otherwise clean AlAs(110) surface, reaction H* + H* → H2(g) (recombinative desorption) at two top atoms that face each other across a trough (Al-H and As-H), 1.36 nm² supercell / r²SCAN+rVV10 (remark: charges from the smooth valence density) / atoms-in-molecules (Bader) charge on the reacting aluminum in the activated complex: 1.99 e / atoms-in-molecules (Bader) charge on the reacting arsenic in the activated complex: -1.52 e